Simulation summary

Q: What does DFT (r2SCAN) give for the (010) surface of Sc6As5Se (C2/m, #12) (5.7 Å slab)?
A: The mean nearest-neighbor separation is 2.678 Å, the extent of the slab's atomic coordinates along the surface normal is 4.075 Å and the minimum distance between any two atoms is 2.614 Å.